DFT results

compound & symmetry & case & functional & remark & highest-frequency Γ mode without LO–TO splitting [cm^-1] \\
\hline
CdZnSeTe & R3m & - & Stillinger-Weber (force field) & without LO-TO splitting & 301 \\
KAgTiF6 & P312 & - & r2SCAN & without LO-TO splitting & 589 \\
Ti2IrSi2 & Immm & - & PET-OMat-S (machine-learned potential) & without LO-TO splitting & 529 \\
AsCuS & #164 & - & HISS & without LO-TO splitting & 495 \\
Hf3W2 intermetallic & #166 & - & PBEsol & without LO-TO splitting & 183 \\
Pd9Al2Cd intermetallic & #164 & - & r2SCAN & without LO-TO splitting & 232 \\
cadmium mercury telluride (Cd3Hg2Te5) & #160 & - & Stillinger-Weber (force field) & without LO-TO splitting & 202 \\
SSeZn2 & #122 & -1% (110) biaxial strain & MACE-MPA-0 (machine-learned potential) & without LO-TO splitting & 293 \\
titanium selenide (Ti3Se) & #167 & - & MACE-MPA-0 (machine-learned potential) & without LO-TO splitting & 329 \\
Hf2Sn intermetallic & #194 & - & PBEsol & without LO-TO splitting & 185 \\
Cs2O6SnTe & #146 & - & SevenNet-l3i5 (machine-learned potential) & without LO-TO splitting & 628 \\
Ba4ClHN2 & #166 & - & PET-MAD-S 1.6 (machine-learned potential) & without LO-TO splitting & 732 \\